Simulation summary

G0W0@r2SCAN + r2SCAN relaxation energies run on rutile SnO2 (space group P42/mnm), interstitial Mo (remark: a lower state may be missing; less sure for a partly filled d or f shell; an unsure finite-size correction; the host's gap may be too narrow; the guest may have taken a host atom's site; not converged with the cell's size; not checked against measurements) finished: (5+/6+) transition level above the valence band = 0.38 eV
r2SCAN+rVV10//rev-vdW-DF2 run on CN* on Ni(111), 0.85 nm² cell (remark: not checked against measurements; its magnetic state may differ from rev-vdW-DF2's) finished: coverage-dependent average formation energy per adsorbate, θ = 11.8 nm⁻², relative to CH4, NH3 and H2 in the gas phase = 3.31 eV